{"formula": "a-InGaZnO4 obtained at a quenching rate of 270 K ps⁻¹", "case": "In atom (with a share of the trapped electrons; neighbours O at 2.20, 2.23 and 2.25 Å; nearest metal Zn at 2.69 Å; 4.03 Å from the defect) at interstitial H (charge -1; as a hydroxyl; nearest metals Zn at 2.5 Å, Ga at 2.8 Å, In at 2.9 Å, Zn at 3.0 Å and Ga at 3.1 Å)", "xc": "r2SCAN", "remark": "such values missed their lab check, which had only other elements; a learned potential made the glass; metals trap two of the electrons, and in HSE06 such forms are almost never as stable as charge +1; includes a lasting rearrangement of the glass", "QCC C_Q for In-115 [MHz]": -388, "EFG asymmetry parameter η": 0.28}